| compound | space group | case | method | result |
|---|---|---|---|---|
| Ir | Fm-3m | cleavage along a (111) plane decorated with C interstitials, Γ_C = 3.91 nm⁻² (1 per 4 primitive 2D cells), cell charge q = 0, cleaved between atomic planes spaced by 2.22 Å | r2SCAN | ideal work of separation (rigid, fully separated) 4.023 J/m² |
| Ir3Ta | Pm-3m | mode I cleavage on (111), L1₂, split between two mixed Ir+Ta planes spaced 2.25 Å apart | r2SCAN | decohesion energy without relaxation at a separation of 0.15 Å beyond the equilibrium interplanar spacing 0.221 J/m²; decohesion energy without relaxation at a separation of 0.3 Å beyond the equilibrium interplanar spacing 0.732 J/m²; decohesion energy without relaxation at a separation of 0.45 Å beyond the equilibrium interplanar spacing 1.373 J/m²; decohesion energy without relaxation at a separation of 0.51 Å beyond the equilibrium interplanar spacing 1.641 J/m²; decohesion energy without relaxation at a separation of 0.6 Å beyond the equilibrium interplanar spacing 2.042 J/m²; decohesion energy without relaxation at a separation of 0.8 Å beyond the equilibrium interplanar spacing 2.883 J/m² |
| Cu3Pt | Pm-3m | mode I cleavage on (100), AuCu₃-type structure, d = 1.84 Å at the cleavage plane, terminations Cu–Pt and Cu | r2SCAN | decohesion energy without relaxation at a separation of 1.4 Å beyond the equilibrium interplanar spacing 2.771 J/m²; decohesion energy without relaxation at a separation of 1.9 Å beyond the equilibrium interplanar spacing 3.300 J/m²; decohesion energy without relaxation at a separation of 2.6 Å beyond the equilibrium interplanar spacing 3.641 J/m²; decohesion energy without relaxation at a separation of 3.6 Å beyond the equilibrium interplanar spacing 3.790 J/m²; ideal work of separation (rigid, fully separated) 3.832 J/m² |
| TiN | Fm-3m | cleavage through a sheet of Ta on Ti sites in the (100) plane, 2.79 Ta per nm² or 1 per 4 primitive cells of the plane, neutral cell, cut between atomic planes 2.12 Å apart, with Ti and N outermost on both sides | r2SCAN | decohesion energy without relaxation at a separation of 0.25 Å beyond the equilibrium interplanar spacing 0.484 J/m²; decohesion energy without relaxation at a separation of 0.38 Å beyond the equilibrium interplanar spacing 0.894 J/m²; decohesion energy without relaxation at a separation of 0.45 Å beyond the equilibrium interplanar spacing 1.121 J/m²; decohesion energy without relaxation at a separation of 0.65 Å beyond the equilibrium interplanar spacing 1.720 J/m²; decohesion energy without relaxation at a separation of 0.9 Å beyond the equilibrium interplanar spacing 2.297 J/m²; decohesion energy without relaxation at a separation of 1.4 Å beyond the equilibrium interplanar spacing 2.925 J/m² |
| AlN | P63mc | cleavage through a sheet of Se on N sites in the (10-10) plane, wurtzite structure, 1.62 Se per nm² or 1 per 4 primitive cells of the plane, neutral cell, cut between atomic planes 1.79 Å apart, with Al and N outermost on both sides | r2SCAN | ideal work of separation (rigid, fully separated) 4.965 J/m² |